DFT results

crystal & symmetry & theory & B/G & longitudinal acoustic velocity [km s⁻¹] & shear-wave speed c$_s$ [km s⁻¹] & mean sound speed [km s⁻¹] & θ$_D$ [K] & amorphous limit of the lattice thermal conductivity [W/(m K)] \\
\hline
(O$_2$)PdF$_5$ & P1 & r2SCAN+rVV10 & 1.82 & 3.56 & 2.00 & 2.23 & 285 & 0.78 \\